DFT results

Compound & Space group & System & Functional & Remark & Result \\
\hline
MgPd2 & Pnma & r2SCAN structure, axes b < a < c & r²SCAN & - & mean Fermi velocity 8.08 ×10⁵ m/s \\
hydroxylated m-ZrO$_{2}$($\bar{1}$11) with 4.5 bridging OH/nm² & - & tricarbonyl(trimethylenemethane)ruthenium adsorbed on a full inhibitor layer of acetylacetone (enol) (bound by Hacac + OH* → C5H7O2* + H2O; 3.0 per nm²), slab cell with a surface area of 1.33 nm² & rev-vdW-DF2//r²SCAN+rVV10 & not checked against measurements & molecular adsorption energy (negative if bound) -0.42 eV \\
substitutional aluminum (Al_Ga) near the interface in an amorphous HfO$_{2}$-on-InGa$_{3}$Zn$_{2}$O$_{8}$ stack, both layers amorphous & - & in the amorphous InGa$_{3}$Zn$_{2}$O$_{8}$, 1.1 Å away from interface 1 & HISS & one site in one model; shallow levels aren't counted & stable charge across the gap of amorphous InGa3Zn2O8 0.00 e \\
diamond cubic Si & Fd-3m & As on Si's site next to Pt on Si's site, charge -1, spin 1, about C3v symmetry, nucleus: Si with 4 Si at 2.36 Å, 7.69 Å from the atom with the most spin, mean of 6 alike & PBEsol on HSE06 geometries & the ground state is unsure; sensitive to the k-mesh; rough, as it's sensitive to the k-mesh; the isotropic part lacks core polarization & isotropic ²⁹Si hyperfine coupling a -2.57 MHz; axial ²⁹Si hyperfine coupling b (A∥ = a + 2b) -0.88 MHz \\